We ran r2SCAN on a (106)-oriented surface of Ir6ZnGa4Al in P4mm and found that its surface formation energy is 1.68 J m-2.

We ran r2SCAN+rVV10 on a (010)-oriented surface of Sc5AsS4 in Immm and found that its surface formation energy is 0.83 J m-2.

We ran PBEsol on the (101) surface of Pt2Zn in Pmma and found that its surface formation energy is 1.73 J m-2.

We ran r2SCAN on the (114) surface of TaNb in P4/nmm and found that its surface formation energy is 2.72 J m-2.

When a (001)-oriented surface of V5Se8 in P-1 is calculated with PBEsol, the surface formation energy is 0.55 J m-2.

When the (-211) surface of Tm3Bi13O24 in P1 is calculated with r2SCAN, the surface formation energy is 0.50 J m-2.

We ran r2SCAN+rVV10 on a (100)-oriented surface of LaRu2B2 in Fddd and found that its surface formation energy is 2.21 J m-2.

When a (100)-oriented surface of Cu2Be3O5 in I-4m2 is calculated with r2SCAN+U (remark: may be polar), the surface formation energy is 1.51 J m-2.

We ran r2SCAN+rVV10 on a (331)-oriented surface of Pm2Sn2O7 in Fd-3m (remark: may be polar) and found that its surface formation energy is 1.81 J m-2.

We ran r2SCAN+rVV10 on a (130)-oriented surface of Ca9Bi2Te6 in Cmc21 and found that its surface formation energy is 0.51 J m-2.

When a (001)-oriented surface of Fe2Co3Pd6Sn in P4/mmm is calculated with r2SCAN, the surface formation energy is 1.47 J m-2.

When the (101) surface of MoO3 in I-42d is calculated with r2SCAN, the surface formation energy is 0.43 J m-2.

When a (001)-oriented surface of Mn2Ni4GaSn in P4/mmm is calculated with r2SCAN, the surface formation energy is 1.79 J m-2.

When the (100) surface of PaCoSn in F-43m (no spin) is calculated with r2SCAN (remark: may be polar), the surface formation energy is 1.53 J m-2.

We ran r2SCAN+rVV10 on a (101)-oriented surface of BaAg2GeS4 in I222 and found that its surface formation energy is 0.62 J m-2.

When a (111)-oriented surface of NiAlGe in F-43m (spin polarisation off) is calculated with r2SCAN, the surface formation energy is 1.42 J m-2.

We ran r2SCAN on a (20-21)-oriented surface of Sr3Ga3Ge2SbO14 in P321 (remark: may be polar) and found that its surface formation energy is 1.34 J m-2.

When a (0001)-oriented surface of Mg6PdHf5Br36 in P321 is calculated with r2SCAN, the surface formation energy is 0.02 J m-2.

When a (310)-oriented surface of TiTa3S6 in Pmma is calculated with r2SCAN+rVV10 (remark: perhaps lowered by a distortion), the surface formation energy is 1.36 J m-2.

When the (101) surface of Ac2O3 in Pnma is calculated with r2SCAN+rVV10, the surface formation energy is 0.84 J m-2.

When a (100)-oriented surface of Mo5PtGe2 in I4/mcm is calculated with r2SCAN, the surface formation energy is 2.04 J m-2.

We ran r2SCAN on a (0001)-oriented surface of Hf13C8P3S3 in P3m1 and found that its surface formation energy is 0.04 J m-2.

When a (331)-oriented surface of Fe3Pd in Fm-3m is calculated with r2SCAN, the surface formation energy is 2.13 J m-2.

When the (041) surface of Sc2NiSi6 in Cmmm (no spin) is calculated with r2SCAN, the surface formation energy is 1.34 J m-2.

When the (100) surface of RhSnCl5 in P21 is calculated with r2SCAN, the surface formation energy is 0.02 J m-2.

When a (11-20)-oriented surface of ScNbFeAl3 in P-3m1 is calculated with r2SCAN, the surface formation energy is 1.85 J m-2.

We ran r2SCAN on a (111)-oriented surface of D03 Fe3Ge and found that its surface formation energy is 1.91 J m-2.

When the (2-10) surface of Ca5YWO7F5 in P1 is calculated with r2SCAN+rVV10, the surface formation energy is 0.94 J m-2.

When a (001)-oriented surface of Ag8Al7MoF32 in P-1 is calculated with r2SCAN, the surface formation energy is 0.39 J m-2.

We ran r2SCAN on the (110) surface of Co2NiSi in F-43m and found that its surface formation energy is 1.83 J m-2.

When a (100)-oriented surface of Al23VTe14S22 in P1 is calculated with r2SCAN+rVV10, the surface formation energy is 0.62 J m-2.

We ran r2SCAN+rVV10 on a (112)-oriented surface of RbAgF4 in I4/mcm (remark: perhaps lowered by a distortion) and found that its surface formation energy is 0.30 J m-2.